Ca$_{2}$GaSbSe$_{5}$ (space group Cmc2$_{1}$), at 300 K
functional: r²SCAN+rVV10
cubic forces at classical thermal displacements percent of harmonic: 19
four phonon percent of heat carrying phonons scattering: 9
tunnelling percent of conductivity: 27